DFT results

With r2SCAN+rVV10, we obtain for a surface Ti atom (bonded to 5 N, and to O of the adsorbate; 0.1 Å below the adsorbate-free surface's top heavy atom; one of 4 alike) beside the adsorbed product of the step W(CO)6 → W(CO)5* + CO* on clean TiN(100) (coverage 0.86 per nm²) (remark: the program warned about the relaxation's electronic state; the product may have lower forms) a smallest bond length d(Ti–N) of 2.07 angstrom, a Ti-N bond length (max) of 2.13 angstrom and a d(Ti–O_ads) of 2.21 angstrom.